DFT results

With transition-state theory on optB88-vdW//r2SCAN+rVV10, we obtain for the reaction O-H* + HfCp(NMe2)3 → O-Hf(C5H5)(NMe2)2* + HNMe2 (HfCp(NMe2)3 = (cyclopentadienyl)tris(dimethylamido)hafnium) at a full inhibitor layer of octylphosphonic acid (bound by OctPO3H2 + OH* → PC8H17O3* + H* + H2O; 5.0 per nm²), less one molecule per cell, on a-HfO2 with a surface OH coverage of 6.7 per nm² (1.19 nm² supercell, gas pressure 10 Pa) (remark: not checked against measurements; from a constrained structure, not a true saddle; one patch of a glass that a learned potential made; the final products' energy is unknown; the reference layer relaxed to a lower form; with estimated vibrations) a common logarithm of the net per-site reaction rate in s⁻¹ at 150 °C, competition from other reactions ignored of -88.2, a common logarithm of the net per-site reaction rate in s⁻¹ at 250 °C, competition from other reactions ignored of -72.8 and a common logarithm of the net per-site reaction rate in s⁻¹ at 350 °C, competition from other reactions ignored of -62.2.
With transition-state theory on rev-vdW-DF2//r2SCAN+rVV10, we obtain for the reaction [C3H7Cl2Si]* + MoCl5 → Cl* + [C3H7Cl2Si]MoCl4* at a full inhibitor layer of trichloro(propyl)silane (bound by Si(nPr)Cl3 → SiC3H7Cl2* + Cl*; 1.7 per nm²) on pristine TiN(100) (1.78 nm² supercell, gas pressure 10 Pa) (remark: not checked against measurements; from a constrained structure, not a true saddle; in the adsorbed product the ligand only bridges to the surface; no saddle was found; the product can fall back, so it assumes a further step that takes 1 s; with estimated vibrations) a common logarithm of the net per-site reaction rate in s⁻¹ at 250 °C, competition from other reactions ignored of -3.7, a common logarithm of the net per-site reaction rate in s⁻¹ at 400 °C, competition from other reactions ignored of -2.9 and a common logarithm of the net per-site reaction rate in s⁻¹ at 550 °C, competition from other reactions ignored of -2.4.
With transition-state theory on HSE06-D3(BJ)//r2SCAN+rVV10, we obtain for the reaction PhPO3H2 → C6H6O3P* + H* (by O-H scission, opening one of the surface's Si-O bonds; PhPO3H2 = phenylphosphonic acid) on model SiOCH: methylated a-SiO2, 2.8 Si-CH3 nm⁻², 1.4 OH nm⁻² (1.45 nm² supercell, gas pressure 10 Pa) (remark: r2SCAN+rVV10 missed its lab check on sticking probabilities; a lower path may exist; one patch of a glass that a learned potential made; the product can fall back, so it assumes a further step that takes 1 s; the slab may have a lower form; with estimated vibrations) a common logarithm of the net per-site reaction rate in s⁻¹ at 150 °C, competition from other reactions ignored of -10.4, a common logarithm of the net per-site reaction rate in s⁻¹ at 250 °C, competition from other reactions ignored of -9.5, a common logarithm of the net per-site reaction rate in s⁻¹ at 350 °C, competition from other reactions ignored of -10.5 and a common logarithm of the net per-site reaction rate in s⁻¹ at 450 °C, competition from other reactions ignored of -11.2.
With transition-state theory on optB88-vdW//r2SCAN+rVV10, we obtain for the reaction SiMe2Cl2 → SiMe2Cl* + Cl* (SiMe2Cl2 = dichlorodimethylsilane) on clean Cu(111) (0.88 nm² supercell, gas pressure 10 Pa) (remark: r2SCAN+rVV10 missed its lab check on sticking probabilities; the product can fall back, so it assumes a further step that takes 1 s) a common logarithm of the net per-site reaction rate in s⁻¹ at 150 °C, competition from other reactions ignored of -5.6, a common logarithm of the net per-site reaction rate in s⁻¹ at 250 °C, competition from other reactions ignored of -5.8, a common logarithm of the net per-site reaction rate in s⁻¹ at 350 °C, competition from other reactions ignored of -6.8 and a common logarithm of the net per-site reaction rate in s⁻¹ at 450 °C, competition from other reactions ignored of -7.5.
With transition-state theory on r2SCAN+rVV10, we obtain for the reaction HfCl4 → HfCl3* + Cl* at a full inhibitor layer of 1-octanethiol (bound by OctSH → C8H17S* + ½ H2; 6.1 per nm²), less one molecule per cell, on clean W(110) (1.48 nm² supercell, gas pressure 10 Pa) (remark: not checked against measurements; from a constrained structure, not a true saddle; the inhibitors move aside, over an unknown barrier; the product can fall back, so it assumes a further step that takes 1 s; the top may be a constrained point on the way into the layer; with estimated vibrations) a common logarithm of the net per-site reaction rate in s⁻¹ at 150 °C, competition from other reactions ignored of -11.6, a common logarithm of the net per-site reaction rate in s⁻¹ at 250 °C, competition from other reactions ignored of -10.1 and a common logarithm of the net per-site reaction rate in s⁻¹ at 350 °C, competition from other reactions ignored of -10.6.